First-principles data

YSi2 (yttrium disilicide), film with its surfaces parallel to the (10-11) planes, about 8 Å thick | HISS (remark: doubtful) | work function Φ 4.1 eV
WRuNi2 (P4/mmm), neutral vacancy on the W sublattice (VW), 32-atom cell, from the pure elements | HSE06 hybrid DFT (remark: doubtful: it includes the strain energy of another functional's geometry) | formation enthalpy 1.5 eV